Computed values

GdGaSn2(111) surface (P4/mmm) by r²SCAN → surface energy per unit area 0.57 J/m^2
TlSe-type TlInS2(100) surface by r²SCAN+rVV10 → surface energy per unit area 0.35 J/m^2